Simulation summary

TaMo₂B₂ (space group P4/mbm, #127), (100) face, 6.1 Å film by r²SCAN => average nearest-neighbor distance 2.104 Å, film thickness (nucleus to nucleus) 4.665 Å, shortest interatomic distance d_min 1.776 Å
TiMn₂O₆ (space group P3̄1m, #162), neutral Mn vacancy defect, 27-atom cell by r²SCAN (remark: not the ground state) => calculated largest energy gap near the Fermi level 0.732 eV, calculated E_gap (HOMO-LUMO) 0.000 eV
ordered Mg₀.₆₂₅Zn₀.₃₇₅O (space group Pm, #6) by DD-RSH-CAM => calculated largest energy gap near the Fermi level 6.195 eV, calculated E_gap (HOMO-LUMO) 6.195 eV
ordered W₀.₅Mo₀.₅Ge (space group P6̄m2, #187) by PBEsol (remark: without LO-TO splitting) => top zone-centre optical mode 301 cm⁻¹
PdSeI₂ (space group P2₁/m, #11) by r2SCAN+D3(BJ) => density of states N(E) averaged over approximately E_F ± 0.4 eV 0.254 states/eV per atom
Rh₂NiAl₄ (space group R3̄m, #166), (112̄0) face, 10.3 Å film by HSEsol (remark: doubtful: it includes the strain energy of another functional's geometry) => specific surface energy 2.00 J m-2
Dy₂Pd₂Cd (space group P4/mbm, #127) by r²SCAN (remark: doubtful: the cell isn't fully relaxed) => V/N 22.3 Å³/atom
cotunnite-type MnF2 (space group Pnma), (001) surface, 6.9 Å film by r²SCAN (remark: not the ground state) => total magnetic moment per atom 1.67 μB/atom
AuAlS₂ (space group P4₂/m, #84) by HSE06 => V/N 29.9 Å³/atom
lithium titanium pyrophosphate (space group P2₁, #4) by vdW-DF-C09 => maximum site-projected spin moment 0.892 Bohr magnetons
Pt₂NiCu₅ (space group R3m, #160) by EAM (force field) => lowest optical phonon frequency at Γ (imaginary shown as negative) 30.46 cm⁻¹
Sr7CaNi2S12 (space group R32) by optPBE-vdW (remark: doubtful: it includes the strain energy of another functional's geometry) => formation energy per atom -1.71 eV atom⁻¹